Computed values

| compound | symmetry | system | functional | result |
|---|---|---|---|---|
| rhombohedral HfMnZn2 | R3m | - | r2SCAN meta-GGA | magnetic moment per atom 0.4 μB per atom |
| CuNbO4 | P2/c | - | r2SCAN meta-GGA | ρ 5.80 g/cm^3; energy above the convex hull of competing phases 73 meV/atom; cohesive energy of the solid 5.49 eV per atom |
| Ge2MoO7 | C2 | - | r2SCAN meta-GGA | ρ 4.47 g/cm^3; energy above the convex hull of competing phases 128 meV/atom; cohesive energy of the solid 5.12 eV per atom |
| tetragonal CdSnSb2 | I-42d | - | r²SCAN+rVV10 | V/N 34 Å³ per atom |
| triclinic V2SiSe5 | P-1 | - | r²SCAN+rVV10 | ρ 4.46 g/cm^3; energy above the convex hull of competing phases 43 meV/atom; cohesive energy of the solid 4.30 eV per atom; density of states at the Fermi level 0.11 per eV per atom |
| monoclinic Ta2Nb4C5 | C2/m | - | r2SCAN meta-GGA | magnetic moment per atom 0.0 μB per atom |
| monoclinic Hg3Bi2P4 | Cm | - | r²SCAN+rVV10 | ρ 8.47 g/cm^3; energy above the convex hull of competing phases 28 meV/atom; cohesive energy of the solid 2.36 eV per atom; density of states at the Fermi level 0.16 per eV per atom |
| orthorhombic ScVCoB6 | Pmma | - | r2SCAN meta-GGA | B_0 255 GPa |
| TeSe2 | Ama2 | - | HSE06 hybrid DFT | calculated E_g (direct) 2.07 eV |
| orthorhombic lead pyrotantalate | Cmc2_1 | - | r2SCAN meta-GGA | V/N 14 Å³ per atom |
| Na2Be2Ni7ScAl12O36 | Pm | - | r2SCAN meta-GGA | energy above the convex hull of competing phases 42 meV/atom |
| YZr2Se | P4/nmm | no spin | r2SCAN meta-GGA | B_0 80 GPa |